Tl₄SnS₃ (No. 130) by r²SCAN+rVV10 => magnetic moment 0.0 μ_B/atom
CsWO3F (Cmc21) by r2SCAN => magnetic moment 0.0 μ_B/atom
YAsTe₄ (No. 99) by r²SCAN+D4 => magnetic moment 0.0 μ_B/atom
Ca₂CoMnO₆ (No. 148) by r²SCAN+U => magnetic moment 0.4 μ_B/atom